Calculated properties

| Crystal | Space group | Method | K0 [GPa] |
|---|---|---|---|
| orthorhombic Zn₂VN₃ | #44 | r²SCAN | 173 |
| spinel CdIn2Se4 | Fd-3m | r²SCAN+rVV10 | 63 |